Simulation summary

LDA gives a sheet of PdSeO3 (space group P21/m) (1 layer) an EA of 4.44 eV. HSE06@PBE predicts that a (001) slab of low cristobalite (silica) (6.9 Å thick film) has an EA of 3.80 eV. As measured, SiO2 (amorphous) has an electron affinity of 0.9 eV (300 K, approximate). HSE06@PBE predicts that a (001) slab of monoclinic Mg5Zn2O7 (space group C2/m) (13.2 Å thick film) has an EA of 2.22 eV. PBE+D3(BJ) predicts that a two-dimensional (2D) nanosheet of trigonal InGaSSe (space group P3m1) (4-layer-thick film) (remark: doubtful) has an EA of 5.36 eV. LDA predicts that a (100) slab of tetragonal K5Ba2Sb3 (space group I4/mmm) (11.6 Å thick film) has an EA of 1.66 eV. GGA-PBE predicts that a (001) slab of orthorhombic barium iodide (space group Pnma) (16.3 Å thick film) has an EA of 2.31 eV. PBE+D3(BJ) predicts that a two-dimensional (2D) nanosheet of monoclinic W2SSe3 (space group P2/m) (1 layer thick) (remark: doubtful) has an EA of 3.37 eV. GGA-PBE gives the (010) surface of Sn2Ge2SeTe3 (space group Cm) (4.3 Å film) an EA of 3.90 eV.